Crystal & Space group & Functional & Relative resistivity variation (assumed scattering rate 1/τ → 0.1/τ) [%] \\
\hline
Fe$_2$B$_7$ & Pbam, No. 55 & r2SCAN+DMFT at 600 K with a fixed double counting & 66 \\